First-principles data

- CoPd2Se4 (cobalt palladium selenide) (C2/m): r²SCAN plasma frequency 3.46 eV, rms Fermi velocity 4.54 ×10⁵ m/s, resistivity times mean free path 20.1 ×10⁻¹⁶ Ω m², lowest plasma frequency 3.35 eV, highest plasma frequency 3.54 eV, resistivity times mean free path along best axis 19.0 ×10⁻¹⁶ Ω m²
- ZrTi2Ga intermetallic (P2/m): r²SCAN permittivity at 633 nm (ε1) 4.3, permittivity at 633 nm (ε2) 24
- Li4LaCu3F12 (lithium lanthanum copper fluoride) (Im-3): r²SCAN+U electrons per atom (filled shells, La 5d) 0.9, band centre from the Fermi level (filled shells, La 5d) -6.49 eV, electrons per atom (filled shells, La 4f) 0.2, band centre from the Fermi level (filled shells, La 4f) -5.67 eV, electrons per atom (filled shells, Cu 3d) 9.6, band centre from the Fermi level (filled shells, Cu 3d) -4.09 eV
- Y2ZnTiO6 (yttrium zinc titanium oxide) (R3): HSE06 calculated band gap 5.14 eV